First-principles data

r²SCAN+rVV10 predicts that the reaction Hf(NMe2)4 → Hf(NMe2)3* + NMe2* (Hf(NMe2)4 = tetrakis(dimethylamido)hafnium) on amorphous TiO2 with 4.1 OH per nm² (1.46 nm² cell) (remark: one patch of a glass that a learned potential made) has a d_TS(Hf–O) of the bond formed in the reaction of 2.06 angstrom, a d_TS(N–Ti) of the bond formed in the reaction of 1.98 angstrom, a Hf–N separation at the saddle point for the bond that breaks of 3.12 angstrom and a lower bound on the magnitude of the imaginary vibrational frequency at the transition state of 44 cm⁻¹.
r²SCAN+rVV10 gives the etch step (*O)3HfF + H2O(g) → (*O)2HfF(OH)···*OH (H2O adding across the Hf-O back bond; Hf in place of the reacting Si atom) on hydroxylated α-cristobalite SiO₂(101) (4.9 OH/nm², single silanols) (1.63 nm² cell) a Hf-O distance at the transition state (a bond that the reaction forms) of 2.10 Å, a O-H distance at the transition state (a bond that the reaction forms) of 1.15 Å, an oxygen–hydrogen separation in the transition state for the bond that breaks of 1.28 angstrom and a ν_imag(TS) (lower bound) of 710 cm⁻¹.